First-principles data

## cubic AgCl(100) on cubic Ge(100)
r2SCAN+rVV10 results
shortest distance across: 2.52 Å
interface dipole: 0.818 eV

## rock-salt NbN(100) on rhombohedral CaGa2As2(11-20)
r2SCAN+rVV10 results
remark: this method failed a lab check: work of separation
work of separation: 1.27 J/m²

## cubic LaN(100) on cubic SrS(100)
r2SCAN+rVV10 results
work of separation: 0.499 J/m²
shortest distance across: 3.06 Å
interface dipole: 0.0181 eV

## hexagonal VB2(10-11) on face-centered cubic Al(100)
r2SCAN+rVV10 results
work of separation: 2.65 J/m²
shortest distance across: 2.20 Å
contact potential: 0.431 eV

## Mg3WO6 (space group P21/c)
hybrid DFT (HSE06) results
computed least direct gap: 4.68 eV
computed band gap with spin-orbit coupling: 4.60 eV

## trigonal Si3N4(10-10) with a face-centered cubic Pd(110) overlayer
r2SCAN+rVV10 with HSE06 band edges results
remark: this method failed a lab check: a barrier's change between two metals on one substrate
electron barrier: 4.46 eV
hole barrier: 1.68 eV

## 3C-Ag(100) on palmierite-type Ba3P2O8(0001), lattice match 2
r2SCAN+rVV10 results
remark: this method failed a lab check: work of separation
work of separation: 0.407 J/m²

## kesterite-type Cu2ZnGeTe4(001) on cubic PbS(100)
r2SCAN+rVV10 results
work of separation: 0.613 J/m²
shortest distance across: 2.33 Å

## rhombohedral CuInO2(01-12) on tetragonal AgInS2(101)
r2SCAN+rVV10 results
work of separation: 0.751 J/m²
shortest distance across: 2.13 Å
interface dipole: -0.400 eV

## C2/m Ni3Sn4(100) on R-3m RbLuO2(10-11)
r2SCAN+rVV10 results
shortest distance across: 1.88 Å
interface dipole: 4.24 eV

## Ni3W deposited on Al2O3
DFT (r2SCAN) results
remark: a learned potential made the glass; this method failed a lab check: effective work function on HfO₂
effective work function: 4.39 eV

## VS2 bilayer
r2SCAN+rVV10 results
normal stiffness: 65.0 GPa/nm
shear stiffness: 17.6 GPa/nm
gap between the layers' outermost nuclei: 3.15 Å

## In0.0625Al0.9375N/Al0.8125Ga0.1875N on GaN(0001)
HSE06+SOC results
remark: this method failed a lab check: barrier for holes
hole barrier from the first layer into the second: -0.0516 eV

## antifluorite Rh2P(111) on orthorhombic YF3(101)
r2SCAN+rVV10 results
shortest distance across: 2.32 Å
interface dipole: 0.439 eV

## orthorhombic GeS(100)/monoclinic La2Si2O7(001) heterostructure
r2SCAN+rVV10 with HSE06 band edges results
valence offset (film less substrate): 2.75 eV
conduction offset (film less substrate): -2.51 eV

## cubic ZnS(110) on cubic NaBr(100)
r2SCAN+rVV10 results
work of separation: 0.212 J/m²
shortest distance across: 2.60 Å
interface dipole: 0.472 eV